Compound	Space group	Case	Functional	Remark	Result
ZrPtIn	F-43m	-	r2SCAN meta-GGA	-	near-Fermi-level density of states (DOS, window half-width ≈ 0.2 eV) 1.912 states/eV per atom; average Fermi velocity 1.627 10⁵ m/s
MnNi3Ga2	P-3m1	+1.5% biaxial strain in the (0001) plane, other dimensions held	r2SCAN meta-GGA	-	near-Fermi-level density of states (DOS, window half-width ≈ 0.2 eV) 0.597 states/eV per atom; spin polarisation of the electronic states near the Fermi level -29.88 %; largest single-site spin moment (m_max) 3.866 Bohr magnetons; strain energy per atom 6.640 meV/atom; avg. in-plane stress (+ = tension) 5.605 GPa
IrCu2	P-3m1	-	DFT (PBEsol)	-	near-Fermi-level density of states (DOS, window half-width ≈ 0.2 eV) 0.698 states/eV per atom; average Fermi velocity 4.229 10⁵ m/s; G_H 97.56 GPa; Young's modulus E in the Hill approximation 256.9 GPa; single-crystal elastic constant C11 423.2 GPa; single-crystal elastic constant C12 176.0 GPa
TaCuGeSi	P4/nmm	cell parameters taken from HfCuGeSi	HSE06 hybrid DFT	-	near-Fermi-level density of states (DOS, window half-width ≈ 0.2 eV) 0.207 states/eV per atom
ZrAl2Si	I4/mmm	-	r2SCAN meta-GGA	-	near-Fermi-level density of states (DOS, window half-width ≈ 0.2 eV) 0.391 states/eV per atom; average Fermi velocity 5.488 10⁵ m/s; direction-averaged Drude plasma frequency 4.862 eV; ħω_p,ab 4.488 eV; intraband plasma energy for polarisation parallel to the c axis 5.533 eV; directionally averaged resistivity–mean free path product 13.06 10⁻¹⁶ Ω m²
PdPtH6	R-3	+1.6% biaxial strain in the (10-10) plane, other dimensions held	DFT-LDA	-	near-Fermi-level density of states (DOS, window half-width ≈ 0.2 eV) 0.131 states/eV per atom; strain energy per atom 1.430 meV/atom; avg. in-plane stress (+ = tension) 1.777 GPa
MgHfPd2	Fm-3m	(111) in-plane biaxial strain of +1%	HSE06 hybrid DFT	-	near-Fermi-level density of states (DOS, window half-width ≈ 0.2 eV) 0.453 states/eV per atom; average Fermi velocity 7.651 10⁵ m/s; strain energy per atom 2.045 meV/atom; avg. in-plane stress (+ = tension) 1.883 GPa
SrCu4P2	R-3m	-	r²SCAN+SOC	-	near-Fermi-level density of states (DOS, window half-width ≈ 0.2 eV) 0.203 states/eV per atom
Mo2TiSe6	C2/m	-	HSE06 hybrid DFT	doubtful	near-Fermi-level density of states (DOS, window half-width ≈ 0.2 eV) 0.159 states/eV per atom
ordered PtGe0.5Si0.5	Fm-3m	-	HSE06 hybrid DFT	-	near-Fermi-level density of states (DOS, window half-width ≈ 0.2 eV) 0.264 states/eV per atom; average Fermi velocity 11.98 10⁵ m/s
ZrNi2As2	I4/mmm	-	r2SCAN meta-GGA	-	near-Fermi-level density of states (DOS, window half-width ≈ 0.2 eV) 0.501 states/eV per atom
L12 CrNi3	Pm-3m	-1% strain applied along the [001] axis	AM05	-	near-Fermi-level density of states (DOS, window half-width ≈ 0.2 eV) 1.117 states/eV per atom; average Fermi velocity 2.079 10⁵ m/s; spin polarisation of the electronic states near the Fermi level 82.15 %; largest single-site spin moment (m_max) 2.040 Bohr magnetons; strain energy per atom 0.696 meV/atom; axial stress under uniaxial loading (tensile positive) -2.017 GPa
Zn2ZrN2	P-3m1	cell parameters taken from Mg2ZrN2	DFT (PBEsol)	-	near-Fermi-level density of states (DOS, window half-width ≈ 0.2 eV) 0.122 states/eV per atom; direction-averaged Drude plasma frequency 2.441 eV; ħω_p,ab 2.754 eV; intraband plasma energy for polarisation parallel to the c axis 1.646 eV; directionally averaged resistivity–mean free path product 46.05 10⁻¹⁶ Ω m²; basal-plane ρλ 37.95 10⁻¹⁶ Ω m²
Cr2GaC	R3m	-	HSE06 hybrid DFT	-	near-Fermi-level density of states (DOS, window half-width ≈ 0.2 eV) 0.277 states/eV per atom; average Fermi velocity 4.499 10⁵ m/s
TaNb2Mo	Immm	-	HSE12s	-	near-Fermi-level density of states (DOS, window half-width ≈ 0.2 eV) 0.820 states/eV per atom; average Fermi velocity 5.087 10⁵ m/s
ZrNiCuAl	F-43m	-	mBEEF	-	near-Fermi-level density of states (DOS, window half-width ≈ 0.2 eV) 0.422 states/eV per atom; average Fermi velocity 4.034 10⁵ m/s
RuPd5	P-62m	+3% uniaxial strain along [11-20]	HSE06 hybrid DFT	-	near-Fermi-level density of states (DOS, window half-width ≈ 0.2 eV) 1.107 states/eV per atom; strain energy per atom 3.622 meV/atom; axial stress under uniaxial loading (tensile positive) 3.639 GPa
Co3CuAl2	P4mm	+3% biaxial (001) strain at constant perpendicular cell length	OFR2	-	near-Fermi-level density of states (DOS, window half-width ≈ 0.2 eV) 0.699 states/eV per atom; spin polarisation of the electronic states near the Fermi level -37.21 %; largest single-site spin moment (m_max) 1.566 Bohr magnetons; strain energy per atom 19.57 meV/atom; avg. in-plane stress (+ = tension) 9.558 GPa
Rh3Ga2Al	P4/mmm	-	r2SCAN meta-GGA	-	near-Fermi-level density of states (DOS, window half-width ≈ 0.2 eV) 0.354 states/eV per atom; G_H 85.64 GPa; Young's modulus E in the Hill approximation 226.5 GPa; single-crystal elastic constant C11 306.4 GPa; single-crystal elastic constant C12 165.5 GPa; single-crystal elastic constant C13 165.7 GPa
TiNi2As2	P-3m1	-	r²SCAN+rVV10	-	near-Fermi-level density of states (DOS, window half-width ≈ 0.2 eV) 0.751 states/eV per atom
Ga2As2STe5	R3m	-	r2SCAN meta-GGA	-	near-Fermi-level density of states (DOS, window half-width ≈ 0.2 eV) 0.185 states/eV per atom
MnNi7	Fm-3m	-	r²SCAN+rVV10	-	near-Fermi-level density of states (DOS, window half-width ≈ 0.2 eV) 0.889 states/eV per atom; spin polarisation of the electronic states near the Fermi level -69.06 %; largest single-site spin moment (m_max) 3.555 Bohr magnetons
ScTaB4	P6/mmm	cell parameters taken from ScVB4	r²SCAN+SOC	-	near-Fermi-level density of states (DOS, window half-width ≈ 0.2 eV) 0.136 states/eV per atom
PbSi5	Imm2	-	DFT-LDA	-	near-Fermi-level density of states (DOS, window half-width ≈ 0.2 eV) 0.058 states/eV per atom
PtCu3	Pm-3m	-	mBEEF	-	near-Fermi-level density of states (DOS, window half-width ≈ 0.2 eV) 0.481 states/eV per atom; average Fermi velocity 5.637 10⁵ m/s
NiAs-type AlAs	P63/mmc	-	WC	-	near-Fermi-level density of states (DOS, window half-width ≈ 0.2 eV) 0.210 states/eV per atom; average Fermi velocity 6.604 10⁵ m/s
RuRh3Ga4	P4/mmm	-	DFT (PBEsol)	-	near-Fermi-level density of states (DOS, window half-width ≈ 0.2 eV) 0.263 states/eV per atom; G_H 90.41 GPa; Young's modulus E in the Hill approximation 238.0 GPa; single-crystal elastic constant C11 331.1 GPa; single-crystal elastic constant C12 162.2 GPa; single-crystal elastic constant C13 152.8 GPa
Fe3Zn	Pm-3m	-	r²SCAN+SOC	-	near-Fermi-level density of states (DOS, window half-width ≈ 0.2 eV) 0.713 states/eV per atom; largest single-site spin moment (m_max) 2.701 Bohr magnetons; largest magnitude of the atomic orbital moment μ_L 0.048 Bohr magnetons
BaCu2Bi2	P4/nmm	-	AM05	doubtful	near-Fermi-level density of states (DOS, window half-width ≈ 0.2 eV) 0.366 states/eV per atom
Ta2Si	I4/mcm	+3% biaxial (001) strain at constant perpendicular cell length	r2SCAN meta-GGA	-	near-Fermi-level density of states (DOS, window half-width ≈ 0.2 eV) 0.500 states/eV per atom; strain energy per atom 45.31 meV/atom; avg. in-plane stress (+ = tension) 14.14 GPa
Ni2Ge	Pmmn	-	HSE06 hybrid DFT	-	near-Fermi-level density of states (DOS, window half-width ≈ 0.2 eV) 0.234 states/eV per atom
BaAl2AuZn	I4mm	-	HSE06 hybrid DFT	-	near-Fermi-level density of states (DOS, window half-width ≈ 0.2 eV) 0.440 states/eV per atom